Simulation summary

Task: estimate the B3LYP-D4/C-PCM with no outer waters result for [ScF$_6$]3- (solvent: water) (geometry: octahedral, multiplicity: 1).
Answer: bond length from Sc to F 2.046 Å